Calculated properties

CaBa2TeO6 (space group Fm-3m), (100) facet | r²SCAN (remark: from the mean of two faces 0.9 eV apart; about 1.5 eV less on a face of like energy) | depth of the conduction band minimum below the vacuum level in semilocal DFT: 0.84 eV | ionization energy (IE) calculated with a semilocal XC functional: 5.14 eV
Mg2P2Se6 (space group R-3), (0001) facet | r²SCAN+rVV10 | depth of the conduction band minimum below the vacuum level in semilocal DFT: 3.84 eV | ionization energy (IE) calculated with a semilocal XC functional: 6.29 eV
Zn2GeSiN4 (space group P21), (001) facet | r²SCAN | depth of the conduction band minimum below the vacuum level in semilocal DFT: 3.33 eV | ionization energy (IE) calculated with a semilocal XC functional: 6.48 eV
Al2Te3 (space group Cc), (010) facet | r²SCAN+rVV10 | depth of the conduction band minimum below the vacuum level in semilocal DFT: 3.45 eV | ionization energy (IE) calculated with a semilocal XC functional: 5.22 eV
Sr2FeTaO6 (space group C2/m), (11-1) surface | r²SCAN+rVV10 (remark: from the mean of two faces 2.4 eV apart; about 1.3 eV more on a face of like energy) | depth of the conduction band minimum below the vacuum level in semilocal DFT: 3.01 eV | ionization energy (IE) calculated with a semilocal XC functional: 4.87 eV
Ga3CuAs2Se2 (space group P-4m2), (001) facet | r²SCAN+rVV10 | depth of the conduction band minimum below the vacuum level in semilocal DFT: 4.45 eV | ionization energy (IE) calculated with a semilocal XC functional: 4.79 eV
In2CdF4 (space group I4/mmm), (001) facet | r²SCAN+rVV10 | depth of the conduction band minimum below the vacuum level in semilocal DFT: 3.71 eV | ionization energy (IE) calculated with a semilocal XC functional: 4.61 eV
Sb3AsS6 (space group R3m), (0001) facet | r²SCAN+rVV10 | depth of the conduction band minimum below the vacuum level in semilocal DFT: 5.19 eV | ionization energy (IE) calculated with a semilocal XC functional: 5.61 eV
Sn2HgMgP4 (space group I-4), (100) facet | r²SCAN+rVV10 | depth of the conduction band minimum below the vacuum level in semilocal DFT: 4.65 eV | ionization energy (IE) calculated with a semilocal XC functional: 5.64 eV
Li2ZrS3 (space group C2/m), (001) surface | r²SCAN+rVV10 (remark: about 1.3 eV more on a face of like energy) | depth of the conduction band minimum below the vacuum level in semilocal DFT: 2.81 eV | ionization energy (IE) calculated with a semilocal XC functional: 4.55 eV
CuHoSeS (space group P3m1), (10-12) facet | r²SCAN+rVV10 (remark: 4f levels left out) | depth of the conduction band minimum below the vacuum level in semilocal DFT: 3.40 eV | ionization energy (IE) calculated with a semilocal XC functional: 4.84 eV
HgMg2Te3 (space group Cc), (010) facet | r²SCAN+rVV10 | depth of the conduction band minimum below the vacuum level in semilocal DFT: 3.95 eV | ionization energy (IE) calculated with a semilocal XC functional: 5.82 eV
PdLi2F6 (space group P42/mnm), (110) facet | r²SCAN+rVV10 (remark: about 1.1 eV less on a face of like energy) | depth of the conduction band minimum below the vacuum level in semilocal DFT: 7.06 eV | ionization energy (IE) calculated with a semilocal XC functional: 9.56 eV
CsHgNO3Br2 (space group P63/mmc), (0001) facet | r²SCAN+rVV10 | depth of the conduction band minimum below the vacuum level in semilocal DFT: 2.76 eV | ionization energy (IE) calculated with a semilocal XC functional: 5.98 eV
TiSc2O5 (space group Cmc21), (110) facet | r²SCAN+rVV10 | depth of the conduction band minimum below the vacuum level in semilocal DFT: 2.99 eV | ionization energy (IE) calculated with a semilocal XC functional: 6.72 eV
ferberite (FeWO4) (space group P2/c), (010) surface | r²SCAN+rVV10 | depth of the conduction band minimum below the vacuum level in semilocal DFT: 4.08 eV | ionization energy (IE) calculated with a semilocal XC functional: 4.44 eV
ordered In1.5Al0.5O3 (space group R-3), (21-34) facet | r²SCAN | depth of the conduction band minimum below the vacuum level in semilocal DFT: 4.01 eV | ionization energy (IE) calculated with a semilocal XC functional: 6.37 eV
Ag2CdGeTe4 (space group I-4), (102) surface | r²SCAN+rVV10 | depth of the conduction band minimum below the vacuum level in semilocal DFT: 4.65 eV | ionization energy (IE) calculated with a semilocal XC functional: 5.14 eV
AlCdSbTe (space group R3m), (11-20) facet | r²SCAN | depth of the conduction band minimum below the vacuum level in semilocal DFT: 3.72 eV | ionization energy (IE) calculated with a semilocal XC functional: 5.18 eV
Nb3TeI3Cl4 (space group P3m1), (0001) facet | r²SCAN+rVV10 (remark: from the mean of two unlike faces) | depth of the conduction band minimum below the vacuum level in semilocal DFT: 4.54 eV | ionization energy (IE) calculated with a semilocal XC functional: 5.48 eV
ordered Cd0.5Zn0.5S (space group P-4m2), (100) facet | r²SCAN+rVV10 | depth of the conduction band minimum below the vacuum level in semilocal DFT: 4.31 eV | ionization energy (IE) calculated with a semilocal XC functional: 6.22 eV
ZrOTe (space group P4/nmm), (001) facet | r²SCAN+rVV10 | depth of the conduction band minimum below the vacuum level in semilocal DFT: 4.62 eV | ionization energy (IE) calculated with a semilocal XC functional: 5.48 eV
Bi2OSe2 (space group P4/nmm), (001) facet | r²SCAN+rVV10 | depth of the conduction band minimum below the vacuum level in semilocal DFT: 4.45 eV | ionization energy (IE) calculated with a semilocal XC functional: 5.34 eV
wolframite-type NbScO4, (010) facet | r²SCAN | depth of the conduction band minimum below the vacuum level in semilocal DFT: 3.22 eV | ionization energy (IE) calculated with a semilocal XC functional: 7.28 eV